TaCu5 in P4/mmm
functional: PET-OMat-S (machine-learned potential)
lowest Γ-point phonon frequency excluding acoustic modes (imaginary reported as negative): 83.54 cm⁻¹

HfPd6Zn5 in Cmmm
functional: PBEsol
lowest Γ-point phonon frequency excluding acoustic modes (imaginary reported as negative): 87.81 cm⁻¹

Fe3CoNi6 in P21/m
functional: PET-OMat-S (machine-learned potential)
lowest Γ-point phonon frequency excluding acoustic modes (imaginary reported as negative): 108.2 cm⁻¹

Rb2PdO2 in Cmc2_1
functional: PBEsol
lowest Γ-point phonon frequency excluding acoustic modes (imaginary reported as negative): 18.70 cm⁻¹

YScIn2N4 in I-4m2
functional: PET-OMAD-S (machine-learned potential)
lowest Γ-point phonon frequency excluding acoustic modes (imaginary reported as negative): 127.2 cm⁻¹

InSnBr3 in R-3
functional: MACE-MPA-0 (machine-learned potential)
lowest Γ-point phonon frequency excluding acoustic modes (imaginary reported as negative): 28.31 cm⁻¹

Fe3Ni8 in C2/m
functional: EAM (force field)
lowest Γ-point phonon frequency excluding acoustic modes (imaginary reported as negative): 116.4 cm⁻¹

MoPd5 in P-62m
functional: PET-OMAD-S (machine-learned potential)
lowest Γ-point phonon frequency excluding acoustic modes (imaginary reported as negative): 113.0 cm⁻¹

KCaBiI6 in P312
functional: PBEsol
lowest Γ-point phonon frequency excluding acoustic modes (imaginary reported as negative): 13.19 cm⁻¹

Nb4WSi3 in I4/mcm
functional: PET-OMat-S (machine-learned potential)
lowest Γ-point phonon frequency excluding acoustic modes (imaginary reported as negative): 105.2 cm⁻¹

YAg2GaAl in P4/nmm
functional: PBEsol
lowest Γ-point phonon frequency excluding acoustic modes (imaginary reported as negative): 58.07 cm⁻¹

La2Ni in C2/m
functional: PET-OMat-S (machine-learned potential)
lowest Γ-point phonon frequency excluding acoustic modes (imaginary reported as negative): 36.18 cm⁻¹